DFT results

Crystal; Space group; Method; Remark; Result
Sr2CaI6; P-62m; MACE-MPA-0 (machine-learned potential); -; "C11 26.18 GPa; C12 35.81 GPa; C13 20.48 GPa; C33 30.80 GPa; C44 12.37 GPa; highest Γ-point phonon frequency of the simulation cell 109.0 cm-1"
BaSr2Bi2; P-3m1; PBEsol; -; "C11 48.74 GPa; C12 21.29 GPa; C13 22.84 GPa; C33 14.50 GPa; C44 20.62 GPa"
magnesium ditelluride; I4/mcm; PBEsol; doubtful: the cell is unstable against strain in DFT; "C11 54.62 GPa; C12 93.06 GPa; C13 19.74 GPa; C33 72.08 GPa; C44 17.96 GPa"
RbCl2F; P4/mmm; vdW-DF-C09; -; "C11 34.57 GPa; C12 15.78 GPa; C13 6.07 GPa; C33 112.9 GPa; C44 -0.63 GPa"
PdNiSn; P4/nmm; PBEsol; doubtful: the cell is unstable against strain in DFT; "C11 175.6 GPa; C12 138.0 GPa; C13 131.0 GPa; C33 225.7 GPa; C44 -60.55 GPa"
beta-lead dioxide; P4_2/mnm; PBEsol; doubtful: the cell is unstable against strain in DFT; "C11 101.7 GPa; C12 149.4 GPa; C13 116.3 GPa; C33 262.9 GPa; C44 43.92 GPa"
Hf3InN; Pm-3m; vdW-DF-cx; -; "C11 143.8 GPa; C12 161.1 GPa; C44 13.06 GPa"
LaCu2Zn2; I4/mmm; PET-OMAD-S (machine-learned potential); -; "C11 79.86 GPa; C12 69.54 GPa; C13 78.81 GPa; C33 97.91 GPa; C44 24.48 GPa"
Co3Ag3O4; R-3m; PET-OMat-S (machine-learned potential); not the ground state; "C11 55.91 GPa; C12 44.97 GPa; C13 13.82 GPa; C33 33.99 GPa; C44 -0.10 GPa"
Zn5SnSi; P4/mmm; SevenNet-0 (machine-learned potential); -; "C11 71.83 GPa; C12 51.54 GPa; C13 50.73 GPa; C33 63.84 GPa; C44 -6.30 GPa"
CaBeGe; F-43m; PET-OMat-S (machine-learned potential); -; "C11 108.8 GPa; C12 24.38 GPa; C44 -11.53 GPa"
Mg3Nb2O8; R-3m; PET-OMAD-S+D3(BJ) (machine-learned potential); -; "C11 78.53 GPa; C12 219.5 GPa; C13 59.56 GPa; C33 248.9 GPa; C44 73.43 GPa"
CeOHI; R-3m; MACE-MPA-0+D3(BJ) (machine-learned potential); -; "C11 139.9 GPa; C12 31.59 GPa; C13 -2.83 GPa; C33 2.44 GPa; C44 -4.83 GPa"
NaLiSe2; P-6m2; SevenNet-l3i5 (machine-learned potential); -; "C11 38.30 GPa; C12 16.67 GPa; C13 23.36 GPa; C33 72.95 GPa; C44 -1.68 GPa"
AgSF6; Fm-3m; PET-MAD-S 1.6 (machine-learned potential); -; "C11 83.50 GPa; C12 12.83 GPa; C44 0.14 GPa"
Sr2TlTaO6; Fm-3m; PBEsol; -; "C11 256.5 GPa; C12 94.33 GPa; C44 11.97 GPa"